Simulation summary

With r²SCAN, we obtain for La2FeRuSi2 (P-4m2) a largest spin moment within a sphere of 1.15 μB.